Calculated properties

cesium rubidium manganese oxide (CsRb2MnO4) (space group No. 82), fixed CsRb2ReO4 cell; evGW0@r²SCAN; calculated band gap: 3.27 eV
scandium aluminum gallium nitride (ScAl2Ga2N5) (space group No. 119), (001)-plane biaxial strain: -1%; MACE-MPA-0+D3(BJ) (machine-learned potential); volume: 11.5 Å³/atom
Ga3Al5PAs7 (space group No. 6), fixed In3Al5PAs7 cell; r2SCAN; mean distance to the nearest neighbour: 2.500 Å; mean distance from the Ga site to its 4 nearest neighbours: 2.519 Å
La2Au6In intermetallic (space group No. 225); PBEsol; formation energy: -0.54 eV/atom
NaCl3 (space group R-3m); MS1 (remark: doubtful); hole mass (harmonic mean over directions): 2.483 m_e
ZnAl4As4Se (space group No. 160); MS2; hole mass (harmonic mean over directions): 0.361 m_e
Zr2CrAg intermetallic (space group No. 123); SevenNet-l3i5 (machine-learned potential); volume: 18.5 Å³/atom
In3Ga5P6As2 (space group No. 160); PBEsol (remark: doubtful: the gap is so narrow that the bands may be inverted); hole mass (harmonic mean over directions): 0.174 m_e
tantalum nickel boride (TaNi2B4) (space group No. 71), at 4.5 gigapascals; HSE06; volume: 8.4 Å³/atom
Co3Cu7 intermetallic (space group No. 12); OFR2; density of states within about 0.2 eV of the Fermi level: 0.771 states/eV per atom; spin polarisation near the Fermi level: -59.23 %; largest spin moment on one atom: 1.628 μB
tin platinum selenide (SnPt2Se6) (space group No. 12); r²SCAN+D3(BJ); formation energy: -0.46 eV/atom
Hf4ZrFe5 intermetallic (space group No. 123); MACE-MPA-0 (machine-learned potential); shear modulus (Hill average): 78.56 GPa; Young's modulus (Hill average): 199.7 GPa; elastic constant C11: 272.9 GPa; elastic constant C12: 80.79 GPa; elastic constant C13: 81.30 GPa; elastic constant C33: 273.6 GPa
Cu2MnSiS3Se (space group No. 8), at 5 gigapascals; HSE06; calculated band gap: 2.33 eV
C18H15NO2 (space group P21); LDA; calculated band gap: 3.04 eV
Fe2Ni9Pb (space group P4/mmm); WC; net magnetic moment: 0.86 μB/atom
lanthanum boride (LaB6) (space group No. 123), fixed PuB6 cell; r2SCAN; density of states within about 0.4 eV of the Fermi level: 0.129 states/eV per atom; shear modulus (Hill average): 151.0 GPa; Young's modulus (Hill average): 361.9 GPa; elastic constant C11: 531.1 GPa; elastic constant C12: 34.57 GPa; elastic constant C13: 34.66 GPa; vs lab value: unstrained LaB6 (Pm-3m): Young's modulus = 488 GPa
tin phosphide (Sn3P4) (space group No. 215); vdW-DF3-opt2; mean electron effective mass: 0.30 m_e
Fe5Ni7 intermetallic (space group No. 12); MEAM (force field) (remark: without LO-TO splitting); highest zone-center phonon frequency: 287 cm-1
Sc5CN4 (space group No. 87); r²SCAN-L; volume: 11.6 Å³/atom
As4Te3 (space group No. 166); r²SCAN+D3(BJ); density: 6.280 g/cm³; mean distance to the nearest neighbour: 2.765 Å; lattice constant a: 3.966 Å; lattice constant c: 79.47 Å; mean distance from the As site to its first shell of neighbours: 2.785 Å
chromium carbide (CrC2) (space group No. 191), fixed CrB2 cell; LDA (VWN); density of states within about 0.2 eV of the Fermi level: 0.741 states/eV per atom; mean Fermi velocity: 4.069 10⁵ m/s; spin polarisation near the Fermi level: 34.70 %; largest spin moment on one atom: 1.738 μB
Ca2PdAu3In2 intermetallic (space group No. 156), (0001) in-plane biaxial strain of +2%, no out-of-plane cell relaxation; vdW-DF; density of states within about 0.2 eV of the Fermi level: 0.471 states/eV per atom
copper mercury aluminum selenide (CuHg2AlSe4) (space group No. 8); r2SCAN; shortest distance from Cu to its first shell of neighbours: 2.386 Å; longest distance from Cu to its first shell of neighbours: 2.615 Å
Mo4ReS9Te (space group No. 8), (001)-plane biaxial strain: -0.8%; HSE06+D3(BJ); density of states within about 0.4 eV of the Fermi level: 0.257 states/eV per atom; spin polarisation near the Fermi level: 7.13 %
Al4Ge4Te3S (space group Pm), on the lattice of Ga4Ge4Te3S; rev-vdW-DF2; mean electron effective mass: 0.11 m_e
Ti6N6TeS2 (space group P-31m), on the lattice of Zr6N6TeS2; PBEsol+DMFT; largest lasting moment of a d shell in the paramagnet: 0.000 μB; largest instantaneous moment of a d shell: 1.326 μB; mass enhancement of the quasiparticles: 1.075
Al5GaP5As (space group No. 25); r2SCAN; mean electron effective mass: 0.32 m_e
Hf5ZrC4N2 (space group No. 12); r2SCAN; lattice constant a: 16.95 Å; lattice constant b: 3.260 Å; lattice constant c: 5.647 Å; density: 11.96 g/cm³; mean distance to the nearest neighbour: 2.277 Å; β of the conventional cell: 109.5 °
NOCl (space group No. 62), at 4 gigapascals; r²SCAN+D3(BJ); calculated band gap: 1.84 eV
Sn8GePb7 (space group No. 81), (110)-plane biaxial strain: -0.8%; r2SCAN; density of states within about 0.4 eV of the Fermi level: 0.164 states/eV per atom; mean in-plane stress, positive in tension: -0.515 GPa
Ti3Mo5 (space group P4/mmm); LDA; density of states within about 0.2 eV of the Fermi level: 1.063 states/eV per atom
FeCo2PdNi4 (space group P-4m2); SevenNet-l3i5 (machine-learned potential); elastic constant C44: 121.5 GPa; Poisson's ratio (Hill average): 0.319; longitudinal speed of sound in a polycrystal: 5.844 km/s; transverse speed of sound in a polycrystal: 3.011 km/s; elastic Debye temperature: 444.7 K